Computed values

Formula  Space group  Method  Remark  Energy relative to the composition-weighted average of GeI2 and CdI2 in their R-3m forms [meV/atom]
CdGeI4  P2/m, #10  TPSS  doubtful: it includes the strain energy of another functional's geometry  4.758